Within r2SCAN, an O atom (bonded to 1 In and 3 Zn; 3.36 Å from the defect) at interstitial H (charge +1; as a hydroxyl; nearest metals In at 2.3 Å, Zn at 2.5 Å, In at 2.6 Å, Zn at 3.0 Å and In at 3.1 Å) in In-Ga-Zn oxide (amorphous, 2:1:3 metal atomic ratio) (remark: not checked against measurements; a learned potential made the glass; without the cell's charged background, about 0.2 eV higher per unit of positive charge; with the core hole its sign may differ) is found to have an initial-state O 1s core-level shift (CLS) from the mean O binding energy in the defect-free film of -0.33 eV and a change in the atom's initial-state O 1s binding energy on introducing the defect of -0.06 eV.
Within r2SCAN+rVV10//rev-vdW-DF2, the reaction SiN(CH3)2* → N(CH3)2* + Si* on Si-terminated ZrSi2(021) (axes c < a < b) (remark: the same calculation in rev-vdW-DF2 missed its lab check) is found to have an activation energy from the adsorbed reactant of 1.03 eV.
Within HSE06, a vacancy–F defect pair (V(Si)–F(i)) in diamond cubic elemental silicon [Fd-3m, #227] (charge 0, spin 1/2, about Cs symmetry, nucleus: Si with 4 Si at 2.34 to 2.37 Å, 6.06 Å from the atom with the most spin, mean of 2 alike) (remark: the isotropic part lacks core polarization) is found to have an isotropic hyperfine constant a(²⁹Si) of -13.8 MHz and an axial spin-dipolar term b of the ²⁹Si A-tensor (A∥ = a_iso + 2b) of -2.15 MHz.
aqueous-phase scission of the silicon–oxygen bond in Si(OH)F2-OSiH3 (a molecular model for SiO2) by the H2F3⁻ ion (3 further explicit waters, etchant at 1 mol/L, associative path) was studied in LC-ωPBE-D3(BJ)/SMD//B3LYP-D4 (remark: this method missed its lab check; the change with temperature is unreliable), where its log10 of the reaction rate per bond in 1/s from the Eyring equation at 80 °C with 1 M etchant equals 6.5.
Tl on Ge's site at the intrinsic stacking fault on (111) in Ge [Fd-3m] (charge -1) was studied in r2SCAN (VASP) (remark: not checked against measurements), where its segregation energy at the site closest to the fault plane (negative = bound) equals -0.036 eV.
A surface Mo atom (bonded to 10 Mo, and to Al of the adsorbate; level with the adsorbate-free surface's top heavy atom; one of 3 alike) beside reacted AlHMe2 (split into CH3Al (on Mo), H (on Mo) and CH3 (on Mo)) on bare Mo(110) (coverage 0.89 per nm²) was studied in r2SCAN ΔSCF on r2SCAN+rVV10 geometries (remark: its lab check passed, but had no case like this; other products may be lower), where its Fermi-referenced Mo 3d5/2 XPS binding energy calibrated to a single measured peak equals 227.54 eV, its molybdenum 3d5/2 core-electron binding energy shift (ΔCEBE) from the same level in the substrate equals -0.36 eV, its Mo 3d5/2 BE shift from the substrate line (initial-state part only) equals -0.30 eV and its relaxation contribution to the Mo 3d5/2 chemical shift with respect to the substrate peak equals -0.06 eV.
the reaction CH3OH* → CH3O* + H* on Si-terminated NbSi2(10-12) was studied in r2SCAN+rVV10//rev-vdW-DF2 (remark: the same calculation in rev-vdW-DF2 missed its lab check), where its activation energy from the adsorbed reactant equals 0.41 eV and its TS energy vs. gas-phase reactant equals -0.28 eV.
Within LAK, CaAuGa [Pnma] (r2SCAN structure, axes b < a < c) is found to have a mean Fermi velocity v_F of 6.57 ×10⁵ m/s.
an adlayer of atomic Mo on Mo/N-terminated β-Mo2N(001) (1.08 nm² cell) was studied in r2SCAN+rVV10//rev-vdW-DF2 (remark: not checked against measurements; the surface itself rearranges; lies above a mixture of thinner and denser layers in rev-vdW-DF2), where its adlayer formation energy per adsorbate at 7.4/nm², with bulk Mo as the reference state equals 1.08 eV.
Within r2SCAN, a Zn atom (bonded to 4 O; 2.49 Å from the defect) at an O vacancy holding one H (charge +1; as H on metal; the missing O was bonded to 2 Ga and 1 Zn; nearest metals Zn at 1.9 Å, Ga at 2.1 Å, Ga at 2.2 Å, Ga at 3.2 Å and Zn at 3.2 Å) in amorphous gallium-zinc oxide (1:1 Ga:Zn) (remark: such values missed their lab check; a learned potential made the glass) is found to have a ⁶⁷Zn C_Q of 22.1 MHz and an electric field gradient asymmetry parameter of 0.62.
Within G₀W₀@r2SCAN + r2SCAN relaxation energies, As at an interstitial site (As(i)) in rutile stannic oxide (remark: a lower state may be missing; an unsure finite-size correction; the host's gap may be too narrow; the guest may have taken a host atom's site; not converged with the cell's size; not checked against measurements) is found to have a (+5/+3) transition level above the valence band of 1.20 eV.
charge-compensated Al-doped tetragonal HfO2 (P42/nmc) with Al on 12.5% of cation sites and vacancies on 3.12% of O sites (clamped to the polar phase's (111) plane at -2% biaxial strain, in its own lowest orientation, one quasi-random Hf28Al4O62 cell) was studied in LDA (remark: not checked against measurements; the tetragonal cell is distorted, and is tetragonal only on average), where its average high-frequency dielectric constant ε_∞ equals 4.88.
ZrOsGe [P-62m, #189] (r2SCAN structure) was studied in HSE06 + Boltzmann transport with a constant mean free path (remark: not checked against measurements), where its relative resistivity change in a transverse magnetic field (orbital effect, averaged over three axes, B times mean free path of 100 T nm) equals 1.5 %, its relative resistivity change in a transverse magnetic field (orbital effect, averaged over three axes, B times mean free path of 1000 T nm) equals 48 %, its longitudinal Lorentz-force magnetoresistance Δρ/ρ_0 (three-axis mean, B × mean free path = 100 T nm) equals 0.57 % and its longitudinal Lorentz-force magnetoresistance Δρ/ρ_0 (three-axis mean, B × mean free path = 1000 T nm) equals 11 %.
one Na atom on free-standing pristine monolayer InSe (at the transition state for passing through) was studied in r2SCAN+rVV10, where its perpendicular distance from the mid-plane of the sheet equals 1.93 angstrom, its net Bader charge of Na equals 0.79 e, its nearest-neighbour Na–Se distance equals 2.56 angstrom, its nearest-neighbour Na–In distance equals 2.75 angstrom and its deformation energy of the sheet equals 1.15 eV.
Within PBEsol, F on O's site in a stack of amorphous ZrO2 between TiN(001) electrodes (2.0 Å from the electrode's outer plane at interface 1, at a site bonded to 1 Ti + 3 Zr, 8.6×10¹³ per cm²) (remark: one site in one model; includes another atom's leaving its site; includes a wider rearrangement of the stack; not checked against measurements) is found to have a defect formation energy at the electrode Fermi level, referenced to F2 and O2 molecules of -0.63 eV.
Within LC-ωPBE-D3(BJ)/SMD//B3LYP-D4, Si–N bond cleavage by HF together with H3O⁺ in the silicon nitride cluster model Si(NH2)3-NHSi(NH2)3 in aqueous solution (3 further explicit waters, etchant at 1 mol/L, its parts already together, associative path) (remark: this method missed its lab check) is found to have a Gibbs energy of the seventh transition state relative to the separated reactants (H transfer, 25 °C) of -128.8 kJ/mol, a free energy of the seventh intermediate, an adduct, with respect to the isolated reactants at 25 °C of -139.1 kJ/mol, a Gibbs energy of the eighth transition state relative to the separated reactants (Si-N breaks, 25 °C) of -114.3 kJ/mol and a ΔG_PC relative to isolated reactants (T = 25 °C) of -168.3 kJ/mol.